Task: estimate the DFT-LDA result for Au9InSn2 (P-6m2) (remark: doubtful: it includes the strain energy of another functional's geometry).
Answer: ΔEf 0.04 eV atom⁻¹

Q: What does mBEEF give for L12 PdCu3 (Pm-3m) (uniaxial strain ∥ [001]: +2%, transverse dimensions constant)?
A: The average DOS within approximately ±0.2 eV of the Fermi level is 0.375 states/eV per atom and the ⟨vF⟩ is 7.091 10⁵ m/s.

Q: What does PET-OMat-S (machine-learned potential) give for Ti2MoCo (Fm-3m)?
A: The volume is 14.3 Å^3/atom.

Q: What does SCAN give for TlInS (C2/m)?
A: The average DOS within approximately ±0.2 eV of the Fermi level is 0.110 states/eV per atom.

Q: What does r2SCAN+D3(BJ) give for C13H10N4O5 (C2) (-3% (010) biaxial strain)?
A: The E_strained − E_unstrained is 2.361 meV atom⁻¹ and the average in-plane normal stress (+ tensile, − compressive) is -1.461 GPa.

Task: estimate the MACE-MPA-0+D3(BJ) (machine-learned potential) result for Sr2Ca2MgCdP4 (Cm) (+1% uniaxial strain along [100]).
Answer: volume 23.8 Å^3/atom

In experiments on unstrained Hf2TlC (Cr2AlC type (H-phase), P63/mmc), a = 3.32, c = 14.63 Å. In experiments on unstrained Hf2TlC (M2AX (211 MAX phase), P63/mmc), the density is 13.65 g/cm³ (theoretical density from lattice parameters).
Q: What does r2SCAN meta-GGA give for Hf2TlC MAX phase (ε_[0001] = +3%, uniaxial)?
A: The a-axis lattice constant is 3.313 Å, the cell length c is 15.17 Å, the ρ is 13.21 g/cc, the avg. NN distance rNN is 2.503 Å, the d_min(Hf–first shell) is 2.268 Å and the maximum first-shell bond length around hafnium is 2.268 Å.

Q: What does r2SCAN meta-GGA give for Cs3SeO4F (I4/mcm)?
A: The electron effective mass m* is 0.55 m0.

Experiment gives unstrained Ag (phase not stated) a band gap of 0 eV (a metal, no gap).
Task: estimate the HSE06 hybrid DFT result for Ag (Im-3m) (ε_[001] = +1.2%, uniaxial).
Answer: computed E_gap 0.00 eV

Task: estimate the DFT-LDA result for La2FeRhO6 (R-3).
Answer: magnetic moment per atom 0.00 μB per atom

Q: What does r2SCAN meta-GGA give for Rb3TcO4 (I-42m)?
A: The computed Eg^dir is 1.586 eV.

Task: estimate the PET-MAD-S 1.6 (machine-learned potential) result for RbLiSiF6 (P312).
Answer: volume 14.5 Å^3/atom

Task: estimate the r2SCAN meta-GGA result for Hf2Fe3Ni4 (C2/m) (remark: doubtful: it includes the strain energy of another functional's geometry).
Answer: ΔEf -0.27 eV atom⁻¹

Q: What does r2SCAN+SOC give for Ta8In (I4/mmm)?
A: The average DOS within approximately ±0.2 eV of the Fermi level is 0.952 states/eV per atom.

Q: What does DFT (PBEsol) give for BaMgZn2 (R3m)?
A: The ΔEf is -0.12 eV atom⁻¹.

Q: What does PET-OMat-S (machine-learned potential) give for MgMn2GeO6 (R3)?
A: The volume is 10.5 Å^3/atom.

Task: estimate the OFR2 result for ordered Ti0.75Zr0.25S0.75Se1.25 (Cm) (remark: doubtful: the average over energy may be far from the value at the Fermi level itself, and can even change the other way).
Answer: average DOS within approximately ±0.4 eV of the Fermi level 0.275 states/eV per atom

Task: estimate the r2SCAN meta-GGA result for Co2Fe2PtNi3 (I4mm).
Answer: average DOS within approximately ±0.2 eV of the Fermi level 0.699 states/eV per atom, spin polarisation near the Fermi level -59.73 % and maximum atom-resolved spin moment 3.030 Bohr magnetons

Q: What does DFT (PBEsol) give for LaLuO3 (P3m1)?
A: The ΔEf is -3.51 eV atom⁻¹.

Q: What does r2SCAN+rVV10 give for WZrS2Se2 (P3m1)?
A: The volume is 21.9 Å^3/atom.

Task: estimate the OFR2 result for Ta2TiSi2C5 (P3m1) (at a pressure of 10 GPa).
Answer: volume 11.8 Å^3/atom

Task: estimate the PET-OMat-S (machine-learned potential) result for NiCr2S4 (Fd-3m) (remark: without LO-TO splitting).
Answer: maximum zone-center phonon frequency (no LO-TO splitting) 367 1/cm

Q: What does HSE06 hybrid DFT give for Cr7Ge (Pm-3) (+2% (111) biaxial strain)?
A: The average DOS within approximately ±0.2 eV of the Fermi level is 0.477 states/eV per atom, the E_strained − E_unstrained is 8.738 meV atom⁻¹ and the average in-plane normal stress (+ tensile, − compressive) is 6.010 GPa.

Q: What does SCAN+rVV10 give for Sr2IrO4 (P2/m) (remark: doubtful: it includes the strain energy of another functional's geometry)?
A: The ΔEf is -2.07 eV atom⁻¹.

Task: estimate the DFT (PBEsol) result for Ba3SrAu2O (Cmme).
Answer: ΔEf -1.14 eV atom⁻¹

Q: What does DFT (PBEsol) give for β-Zn2P2O7 (C2/m)?
A: The absorption edge at α = 10 μm⁻¹ is 5.966 eV, the optical reflectivity at a wavelength of 589 nm is 8.782 %, the refractive index at a wavelength of 589 nm is 1.842, the k (589 nm) is 0.000, the refractive index at a wavelength of 193 nm is 2.258 and the k (193 nm) is 0.281.

Task: estimate the DFT (PBEsol) result for AgSc2CSn (P4/mmm).
Answer: average DOS within approximately ±0.2 eV of the Fermi level 0.405 states/eV per atom, Voigt–Reuss–Hill shear modulus 60.83 GPa, isotropic Young's modulus in the Voigt–Reuss–Hill (VRH) scheme 153.3 GPa, C11 217.7 GPa, C12 47.97 GPa and C13 60.73 GPa

Q: What does DFT (PBEsol) give for Mo2NiCuAl6 (Amm2)?
A: The volume is 14.0 Å^3/atom.

Task: estimate the DFT (PBEsol) result for Zr5Sb4 (P63/mcm) (-3% (11-20) biaxial strain).
Answer: volume 20.9 Å^3/atom

Task: estimate the DFT (PBEsol) result for rock-salt CdS (Fm-3m) (+3.6% biaxial strain in the (111) plane, other dimensions held).
Answer: E_strained − E_unstrained 27.91 meV atom⁻¹ and average in-plane normal stress (+ tensile, − compressive) 5.811 GPa

Task: estimate the r2SCAN meta-GGA result for Pd2CuIn4 (C2/m) (at a pressure of 1 GPa).
Answer: computed E_gap 0.00 eV

Q: What does MS-PBEl give for Ni4SnSb (P4mm) (+3% shear strain between [001] and [110])?
A: The average DOS within approximately ±0.2 eV of the Fermi level is 0.679 states/eV per atom.